## orthorhombic Pd8GaAl2 (Immm)
r2SCAN meta-GGA results
real permittivity ε′ at 633 nm: -7.2
ε″(633 nm): 20

## cubic BaScB12 (Fm-3m)
r2SCAN meta-GGA results
real permittivity ε′ at 633 nm: 10
ε″(633 nm): 6.3

## tetragonal TaNiIrGa (I-4m2)
r2SCAN meta-GGA results
real permittivity ε′ at 633 nm: 16
ε″(633 nm): 33

## orthorhombic BaRh3Si6 (Cmcm)
r2SCAN meta-GGA results
real permittivity ε′ at 633 nm: 9.0
ε″(633 nm): 19

## cubic Ba4Bi3ZnO12 (Im-3m)
r2SCAN meta-GGA results
real permittivity ε′ at 633 nm: 4.9
ε″(633 nm): 0.85

## tetragonal ScCu4Zn4 (I4/mmm)
r2SCAN meta-GGA results
real permittivity ε′ at 633 nm: -13
ε″(633 nm): 19

## LaPd9Au3 (C2/m)
r2SCAN meta-GGA results
real permittivity ε′ at 633 nm: -2.5
ε″(633 nm): 21

## rhombohedral CaYbPBr (R3m)
r2SCAN+rVV10 results
real permittivity ε′ at 633 nm: 5.7
ε″(633 nm): 1.5

## YMnCo (Imma)
r2SCAN meta-GGA results
real permittivity ε′ at 633 nm: -3.6
ε″(633 nm): 22

## tetragonal CoRh2Al4 (P4/mmm)
r2SCAN meta-GGA results
real permittivity ε′ at 633 nm: -3.5
ε″(633 nm): 14

## cubic OsSi (osmium monosilicide) (Pm-3m)
r2SCAN meta-GGA results
real permittivity ε′ at 633 nm: 8.7
ε″(633 nm): 4.0

## tetragonal Mg2ZrPd9 (P4/mmm)
r2SCAN meta-GGA results
real permittivity ε′ at 633 nm: 12
ε″(633 nm): 32

## HfTi3Al2 (P-3m1)
r2SCAN meta-GGA results
real permittivity ε′ at 633 nm: 5.5
ε″(633 nm): 22

## tetragonal BaSnSe2F (P4/nmm)
r2SCAN+rVV10 results
real permittivity ε′ at 633 nm: 7.9
ε″(633 nm): 5.9

## HfZr2 (Cmcm)
r2SCAN meta-GGA results
real permittivity ε′ at 633 nm: -1.1
ε″(633 nm): 30

## TiCuGa (Cmcm)
r2SCAN meta-GGA results
real permittivity ε′ at 633 nm: 5.5
ε″(633 nm): 26

## tetragonal Ca2AuZn3Al4 (P-4m2)
r2SCAN meta-GGA results
real permittivity ε′ at 633 nm: -2.1
ε″(633 nm): 18

## monoclinic CaZn11Ge (C2/m)
r2SCAN meta-GGA results
real permittivity ε′ at 633 nm: -24
ε″(633 nm): 34

## La5Ru3In2 (I213)
r2SCAN meta-GGA results
real permittivity ε′ at 633 nm: 6.3
ε″(633 nm): 25

## Zr2NiC (Cmcm)
r2SCAN meta-GGA results
real permittivity ε′ at 633 nm: 7.4
ε″(633 nm): 20

## NbMn2B4 (Immm)
r2SCAN meta-GGA results
real permittivity ε′ at 633 nm: 1.9
ε″(633 nm): 24

## triclinic Ni2CuZn9 (P-1)
r2SCAN meta-GGA results
real permittivity ε′ at 633 nm: 0.45
ε″(633 nm): 21

## tetragonal Co2NiGe (I4/mmm)
r2SCAN meta-GGA results
real permittivity ε′ at 633 nm: -4.1
ε″(633 nm): 22

## EuAg2Al3 (P6/mmm)
r2SCAN meta-GGA results
real permittivity ε′ at 633 nm: -6.1
ε″(633 nm): 28

## orthorhombic Ba2RhIrIn4 (Amm2)
r2SCAN meta-GGA results
real permittivity ε′ at 633 nm: -3.3
ε″(633 nm): 14

## orthorhombic Sr6Ag2Ga (Fmmm)
r2SCAN meta-GGA results
real permittivity ε′ at 633 nm: -9.9
ε″(633 nm): 8.4

## orthorhombic ordered YGe0.5Si0.5 (Amm2)
r2SCAN meta-GGA results
real permittivity ε′ at 633 nm: 6.5
ε″(633 nm): 13

## tetragonal ordered BaZn2Ge0.5Si1.5 (P-4m2)
r2SCAN meta-GGA results
real permittivity ε′ at 633 nm: 12
ε″(633 nm): 17

## orthorhombic MnCu5 (Cmmm)
r2SCAN meta-GGA results
real permittivity ε′ at 633 nm: -5.6
ε″(633 nm): 12

## tetragonal Mg2Pd5InSi2 (P4/mbm)
r2SCAN meta-GGA results
real permittivity ε′ at 633 nm: -3.1
ε″(633 nm): 12

## cubic TiRhCuIn (F-43m)
r2SCAN meta-GGA results
real permittivity ε′ at 633 nm: 3.7
ε″(633 nm): 19

## Ba2ScZn3Sn4 (P-4m2)
r2SCAN meta-GGA results
real permittivity ε′ at 633 nm: 4.1
ε″(633 nm): 20